Simulation summary

crystal; symmetry; functional; lowest optical phonon at the zone centre (negative if imaginary) [cm⁻¹]
trigonal ZrTi4VN6; P3m1, #156; GGA-PBEsol; 118.5